Simulation summary

At the HSE06 on HSE06+D3(BJ) geometries level, a Hf atom (bonded to 7 O at 2.02 to 2.29 Å; 2.1 Å from the defect's centre; 2.3 Å into the amorphous HfO2 from the interface) at an O dangling bond (backed by one Hf) (charge +1; 0.3 Å into the amorphous HfO2 from the interface) in a stack of a-HfO$_2$/1L-WSe$_2$ heterostructure (remark: one small model of the interface; includes a wider rearrangement of the stack; atoms move off their sites) shows a q_Hf (IAO, ground state) of 1.64 e. According to HSE06 hybrid DFT, a Hf atom (bonded to 5 O at 1.92 to 2.18 Å; 2.2 Å from the defect's centre; 1.2 Å into the monoclinic HfO2 from the interface) at an O vacancy (charge +2; 0.7 Å into the monoclinic HfO2 from the interface) in a stack of m-HfO$_2$(001)/a-SiO$_2$ heterostructure (remark: one small model of the interface) has a q_Hf (IAO, ground state) of 1.60 e. According to HSE06 hybrid DFT, a Hf atom (bonded to 5 O at 2.01 to 2.19 Å and 1 F at 2.11 Å; bonded to the added F; 5.7 Å into the amorphous HfO2 from the other interface) at an O vacancy with added F (charge +1; 5.5 Å into the amorphous HfO2 from the interface) in a stack of amorphous In$_2$O$_3$ with an amorphous HfO$_2$ overlayer (remark: one small model of the interface) has a q_Hf (IAO, ground state) of 1.63 e.